Calculated properties

gaseous AlCl3(PH3), name: trichloro(phosphine)aluminium; binary-encounter-Bethe (BEB) theory on G0W0 levels//ωB97X-D3(BJ) (remark: not checked against measurements); total electron-impact ionization cross section at 12 eV 0.225 Å²; total electron-impact ionization cross section at 15 eV 2.63 Å²; total electron-impact ionization cross section at 20 eV 7.16 Å²; total electron-impact ionization cross section at 30 eV 13.1 Å²; total electron-impact ionization cross section at 50 eV 17.3 Å²; total electron-impact ionization cross section at 70 eV 17.7 Å²
Cu (Fm-3m, cubic), cleavage along a (100) plane doped with Ge at Cu sites, 3.92 Ge per nm² or 1 per 4 primitive cells of the plane, neutral cell, cut between atomic planes 1.79 Å apart; r2SCAN; decohesion energy without relaxation at a separation of 0.25 Å beyond the equilibrium interplanar spacing 0.263 J/m^2; decohesion energy without relaxation at a separation of 0.45 Å beyond the equilibrium interplanar spacing 0.644 J/m^2; decohesion energy without relaxation at a separation of 0.53 Å beyond the equilibrium interplanar spacing 0.810 J/m^2; decohesion energy without relaxation at a separation of 0.65 Å beyond the equilibrium interplanar spacing 1.058 J/m^2; decohesion energy without relaxation at a separation of 0.9 Å beyond the equilibrium interplanar spacing 1.537 J/m^2; decohesion energy without relaxation at a separation of 1.4 Å beyond the equilibrium interplanar spacing 2.237 J/m^2
SnS2 (P-3m1, trigonal), 1T polytype, in shear on (0001) along [-1100], other stresses relaxed; optB88-vdW (remark: not checked against measurements; the indices depend on the axes' setting, which may be turned 180° about c from the usual one); engineering shear strain γm corresponding to the stress maximum 12.2 %
the gas-phase oxidative addition Cu(hfac) + NH3 → CuH(hfac)(NH2), hfac: hexafluoroacetylacetonate; PW6B95-D3(BJ)//ωB97X-D3(BJ) (remark: the same calculation in ωB97M-V missed its lab check on transition metals' reaction enthalpies; a species has a lower, rearranged form; a species is a high-lying triplet, not what would really form); ΔH of reaction at 298 K 209.5 kJ mol⁻¹
P21/c HfO2 co-doped with 3.12% Al on the cation sublattice and 1.56% H on the anion sublattice, stress-free, one quasi-random Hf31AlO63H cell; LDA (remark: not checked against measurements); min(apc, bpc, cpc) 5.047 Å; bpc (apc ≤ bpc ≤ cpc) 5.125 Å; long-axis lattice parameter of the pseudocubic cell 5.221 Å
freestanding hexagonal BN monolayer with one B atom replaced by Sb and one H atom adsorbed next to it; HSE06 (remark: depends on the cell's size; not checked against measurements); Eb (neutral pair from neutral constituents, > 0 is attractive) 1.82 eV
Mg-doped AlSb (F-43m, 5.4×10²⁰ cm⁻³, 3.12% of Al sites substituted), periodic array of neutral dopants, at the undoped r2SCAN+rVV10 lattice, no spin-orbit coupling; TASK on r2SCAN geometries (remark: not checked against measurements); hole–dopant scattering potential (rms matrix element × cell volume) for states 0.51 Å⁻¹ apart and 0.21 eV from the band edge 67 eV Å³
oxygen interstitial close to the amorphous HfO2/amorphous InGaZn4O7 interface, 1.6 Å into the amorphous HfO2 from interface 2, bonded to 1 O at charge +2, bonded to 1 Hf + 1 In + 2 Zn at charge -2, Fermi level at the VBM of amorphous InGaZn4O7, against O2 molecules; HISS (remark: one site in one model; its depth differs with its charge; not checked against measurements); formation energy, charge state +2 -2.68 eV; formation energy, charge state +1 -1.41 eV
NiSi2 (Fm-3m), Ag migration by the vacancy mechanism, on Si's site, paired with a vacancy of Si; r2SCAN; QTAIM charge of Ag in the ground-state configuration -0.16 e; magnetic moment of Ag in the lowest-energy state 0 μ_B; ground-state relaxation volume -6.7 Å3; shortest Ag–Ni interatomic distance in the most stable configuration 2.52 Å; shortest Ag–Si interatomic distance in the most stable configuration 2.65 Å
O on C's site with added H near the interface of nitrided SiO2 on the polar faces of 4H-SiC, 3.3 Å into the 4H-SiC from interface 1, the Si face, (0001), of 4H-SiC against nitrided SiO2; HSE06 (remark: one site in one model; not checked against measurements); binding energy (positive if bound) relative to interstitial H 4.9 Å into the 4H-SiC, Fermi level at the VBM of 4H-SiC -0.78 eV; Eb (positive = bound) vs. H_i at 4.9 Å depth in 4H-SiC, EF = (EV + EC)/2 of 4H-SiC 1.95 eV; E_bind(H) w.r.t. H_i 4.9 Å into 4H-SiC, positive if bound, EF at CBM(4H-SiC) 0.68 eV
reaction Ir(acac)(CO)2* + O* → Ir(CO)2* + CH3C(O)2CHC(CH3)O* on Ir(111) precovered with 7.4 O per nm², 1.61 nm² cell, acac: acetylacetonate; harmonic transition-state theory on rev-vdW-DF2 (remark: this method missed its lab check on clean surfaces' barriers; the barrier may be far too high, as the path may not begin at the reactant's lowest pose; the barrier may be too low, as DFT didn't follow the whole path; DFT didn't follow the whole path; may be too fast, as any rise to the separated fragments isn't counted); common logarithm of the rate constant of the forward reaction in s⁻¹ per site, at 200 °C and unit coverages -16.3; common logarithm of the rate constant of the forward reaction in s⁻¹ per site, at 300 °C and unit coverages -11.3; common logarithm of the rate constant of the forward reaction in s⁻¹ per site, at 400 °C and unit coverages -7.8
beta-Si3N4 (0001) (clean surface), N atom (bonded to 2 C and Ta, and to Si of the surface; N-C 1.49 to 1.50 Å, N-Ta 2.25 Å, N-surface Si 1.87 Å) of intact adsorbed Ta(NMe2)5, coverage 0.67 per nm²; HSE06 ΔSCF on r2SCAN+rVV10 geometries (remark: its lab check passed, but had no case like this; the surface is metastable, as it has a lower form; at best metastable, as a reacted form is lower); N 1s binding energy (referenced to the vacuum level of the adsorbate-free surface, calibrated to one measured line) 405.45 eV; N 1s core-level shift with respect to the substrate line 2.80 eV
zinc-blende GaSb (F-43m), Ir on Ga's site; HSE06 (remark: an unsure finite-size correction; spin-orbit coupling matters here, and is left out; less sure for a partly filled d or f shell); acceptor ionization energy (-/0) 0.57 eV; (-/0) acceptor level below the conduction band 0.31 eV
PF3* dissociation to PF2* and F* on NiSi(010) with mixed Ni/Si termination (indexed with b < a < c); harmonic transition-state theory on optB88-vdW//rev-vdW-DF2 (remark: the same calculation in rev-vdW-DF2 missed its lab check on barriers); 200 °C forward rate constant, log10(k/s⁻¹) 7.7; 300 °C forward rate constant, log10(k/s⁻¹) 8.5; 400 °C forward rate constant, log10(k/s⁻¹) 9.1; lg(k_rev/s⁻¹) at 300 °C, site-normalised, unit coverages -0.7; base-10 logarithm of the reactive sticking coefficient at 300 °C -0.1
Y-doped wurtzite Al0.67Sc0.33N with Y on 16.7% of cation sites, (0001) film at +1% biaxial strain, one quasi-random Al24Sc16Y8N48 cell, lowest unconstrained path found for polarization reversal in 48 formula units; r2SCAN+rVV10 (remark: not checked against measurements); switching barrier Eb 38.5 meV per formula unit
SiO2/GaN(1-100) interface with a nearby nitrogen vacancy, 1.7 Å into the GaN from interface 1, at a site bonded to 4 Ga; HSE06 (remark: one site in one model; the defect moves or rebonds away from this site); net spin polarization N↑ − N↓ in charge state +1 0.00 μ_B; shortest Ga–Ga internuclear distance across the vacancy with defect charge q = +1 3.19 Å
amorphous HfO2 on single-layer MoS2, Mo atom (bonded to 5 S at 2.38 to 2.39 Å and 1 Cl at 2.45 Å; bonded to the added Cl; 3.1 Å into the monolayer MoS2 from the other interface) at Cl on S's site with added H (charge +2; 0.6 Å into the monolayer MoS2 from the interface) in a stack; HSE06 ΔSCF on HSE06+D3(BJ) geometries (remark: atoms' shifts narrowly missed their lab check; one small model of the interface); chemical shift of the Mo 3d line relative to its mean in defect-free monolayer MoS2 0.59 eV
Si(111), with one CH3 on each top Si atom, O atom (in N2O; bonded to N, and to Si of the surface) of reacted N2O (turned into CH3N2O (with CH3 from the slab, on Si)), coverage 0.87 per nm²; PBEsol ΔSCF on r2SCAN+rVV10 geometries (remark: not checked against measurements; other products may be lower); O 1s core-electron binding energy shift (ΔCEBE) relative to O bound to N in an isolated N2O molecule -5.67 eV
V-doped Ge (Fd-3m, 6.8×10²⁰ cm⁻³, 1.56 at.% substitutional V), periodic array of neutral dopants, at the undoped r2SCAN lattice, no spin-orbit coupling, conduction band edge taken at L; r2SCAN (remark: not checked against measurements); mean energy of the second-lowest minority-spin V d level in the conduction band above the valence band edge 2.94 eV; bottom of the second-lowest minority-channel V d state in the conduction band, referenced to the valence band top 2.74 eV; upper edge of the second-lowest spin-minority V d level lying in the CB, above E_VBM 3.12 eV; filling fraction of the second-lowest V d level in the conduction band for the minority spin 0.0 %; fraction on V of the second-lowest minority-spin V d level in the conduction band 40 %
α-cristobalite SiO2(101) with 4.9 single silanols per nm², band of the O-H stretch of hydrogen-bonded OH bonded to Si (the higher in wavenumber of 2 such; one mode per cell) at the reacting site after the step O-H* + SiMe3(NC4H8) → O-SiMe2(NC4H8)* + CH4, 1.6 nm² cell; PBEsol (remark: such values missed their lab check in r2SCAN+rVV10; the product may have lower forms); harm. freq. 3265 cm⁻¹
4H-SiC, nearest-neighbor Ga_Si–Ga_Si pair, 4H polytype, charge -1, spin 1/2, on the hexagonal site of Si and the hexagonal site of Si, about Cs symmetry, nucleus: C with 2 Si at 1.82 to 1.83 Å and 2 Ga at 2.01 to 2.03 Å, with the most spin; HSE06; principal ¹³C hyperfine coupling constant of smallest magnitude -6.31 MHz; intermediate-magnitude principal value of the ¹³C hyperfine tensor -7.59 MHz; A(¹³C) principal value (largest in magnitude) 96.9 MHz; part of the ¹³C hyperfine constant a_iso due to core-electron spin polarization -40.6 MHz
third intermediate in the aqueous cleavage of the Si-O bond of Si(OH)3-OH by H2PO4⁻, 3 further explicit waters, etchant at 1 mol/L, associative path; at this point: adduct; ωB97M-V/SMD//B3LYP-D4; WBI(Si–O_leaving) 0.34; intrinsic atomic orbital (IAO) charge on the Si center 1.88 e; IAO partial charge of the leaving oxygen atom -0.70 e
the gas-phase protolysis TaF5 + CH3CH2OH → Ta(CH3CH2O)F4 + HF; transition-state theory with Eckart tunneling on CCSD(T)//ωB97X-D3(BJ) (remark: the same calculation in ωB97M-V missed its lab check on rates; overstated, as the saddle lies below the reactants; its basis overbinds saddles with such heavy atoms, so the barrier is probably too low); log10 rate constant (cm3 molecule-1 s-1, 100 °C, high-P limit) -12.3; log10 rate constant (cm3 molecule-1 s-1, 200 °C, high-P limit) -12.8; log10 rate constant (cm3 molecule-1 s-1, 300 °C, high-P limit) -13.1; log10 rate constant (cm3 molecule-1 s-1, 400 °C, high-P limit) -13.3
amorphous In-Ga-Zn oxide (In:Ga:Zn = 1:1:2), O atom (bonded to 3 In and 1 Zn; 3.19 Å from the defect) at an O vacancy with one H 2.2 Å away (charge -1; as H on metal; the missing O was bonded to 2 Ga and 1 Zn; the metals nearest to the vacant site are Ga at 1.6 Å, Zn at 1.7 Å, Ga at 2.7 Å, Zn at 3.1 Å and Zn at 3.2 Å); r2SCAN (remark: not checked against measurements; a learned potential made the glass; metals trap two of the electrons, and in HSE06 such forms are almost never as stable as charge +1; includes a lasting rearrangement of the glass; without the cell's charged background, about 0.2 eV higher per unit of positive charge; with the core hole its sign may differ); initial-state O 1s binding energy relative to the average for oxygen in the defect-free film -0.20 eV; O 1s BE shift (initial state only, same atom, defective minus pristine) -0.07 eV
MgO, nearest-neighbor V_Mg–Ti_Mg pair, charge -1, spin 1/2, about Cs symmetry, nucleus: Mg with 6 O at 2.09 to 2.12 Å, 3.04 Å from the atom with the most spin, mean of 2 alike; PBEsol on HSE06 geometries (remark: the isotropic part lacks core polarization); isotropic part of the ²⁵Mg hyperfine tensor -0.71 MHz; axial component b of the ²⁵Mg hyperfine tensor (A∥ = A_iso + 2b) -0.17 MHz
β-Ga2O3, point defect Te_O, charge +1, spin 1/2, on the O site with 3 Ga at a mean 1.91 Å, about Cs symmetry, nucleus: Ga with 6 O at 1.94 to 2.10 Å, 4.37 Å from the atom with the most spin, mean of 2 alike; DD-PBE0 on HSE06 geometries (remark: this charge is never the stable one; the isotropic part lacks core polarization); ⁶⁹Ga isotropic hyperfine coupling 17.6 MHz; b(⁶⁹Ga) (axial hf term, A∥ = a + 2b) 2.47 MHz
HfF4(-111) slab, reaction Hf(C2H5)3* + F* + Zn(C2H5)2(g) → Hf(C2H5)4* + ZnF(C2H5)(g) at a top Hf atom (originally bonded to 6 F), 1.78 nm² cell; HSE06-D3(BJ)//r2SCAN+rVV10 (remark: not checked against measurements); reaction energy of ligand uptake 1.68 eV
monoclinic ZrO2, nearest-neighbor Sc_Zr–Nb_Zr pair, charge -1, spin 1/2, about C1 symmetry, nucleus: Nb with 7 O at 1.96 to 2.31 Å, part of the defect and with the most spin; HSE06 (remark: transition-metal guests' couplings missed their lab check; much of the isotropic part may be the PAW potential's error; the PAW potential put a test molecule's isotropic part far off; the orbital term is left out, and may be large); isotropic part of the ⁹³Nb hyperfine tensor -246 MHz
antiparallel bilayer of CdI2-type PbCl2 midway between AbC AcB and AbC BaC stacking, sites lettered from the bottom, anions in capitals; optB86b-vdW (remark: not checked against measurements); total energy minus that of the AbC AcB-stacked structure 27.08 meV per unit cell; spacing of the atomic planes bounding the van der Waals gap 2.898 Å
As-doped CdTe (F-43m, 4.5×10²⁰ cm⁻³, 3.12% of Te sites substituted), periodic array of neutral dopants, at the undoped r2SCAN+rVV10 lattice, no spin-orbit coupling; TASK on r2SCAN geometries (remark: not checked against measurements); Fermi level position below the VBM in a rigid-band model of the undoped host with the same number of holes 0.127 eV; D(EF) for rigid bands of the pure host at matched hole density 5.4e+21 per eV per cm³
Al(N(CH3)2) adsorbed on Al/Cu-terminated θ-CuAl2(101); rev-vdW-DF2; net Bader charge of the adsorbate -0.06 e; adsorbate-induced work function change, one adsorbate per 1.41 nm² -0.65 eV; harmonic ν_max of the adsorbate 2993 cm⁻¹
Mn/Ag(111) (single adatom, 3% biaxial compression); RPBE (remark: the same calculation in r2SCAN+rVV10 missed its lab check on metal adatoms); atomic adsorption energy with respect to the isolated atom (negative means binding) -1.306 eV